rhombohedral S1 Sn1 [R3m, #160], (112̄0) surface plane
functional: r2SCAN+rVV10
remark: perhaps lowered by a distortion
surface energy: 0.29 J/m²